Calculated properties

r2SCAN ΔSCF on r2SCAN+rVV10 geometries gives a surface Hf atom (bonded to 6 O, and to S of the adsorbate; 3.3 Å below the adsorbate-free surface's top heavy atom) beside intact adsorbed EtSH on amorphous HfO₂ bearing 6.7 OH groups per square nanometer (coverage 0.84 per nm²) (remark: its lab check passed, but had no case like this; one small patch, and a learned potential made the glass; less sure for a transition metal in a compound) a Hf 4f7/2 binding energy shift relative to the substrate peak of 0.21 eV, an initial-state contribution to the Hf 4f7/2 core-level shift relative to the substrate peak of 0.18 eV and a final-state (screening) contribution to the Hf 4f7/2 binding energy shift from the substrate line of 0.03 eV.